| Formula | Functional | Equilibrium charge state at midgap [e] |
|---|---|---|
| F/2H-WSe2 (adatom on a free-standing monolayer, εxx = εyy = +2%) | rev-vdW-DF2 | -1 |